At the B2GP-PLYP-D3(BJ)//ωB97X-D3(BJ) level, the gas-phase ion-pair formation e⁻ + Mo(PMe3)2 → Mo(PMe3)⁻ (as loosely held pieces) + PMe3⁺ + e⁻ (remark: not checked against measurements) shows an Eth (thermochemical, 0 K) of 8.67 eV.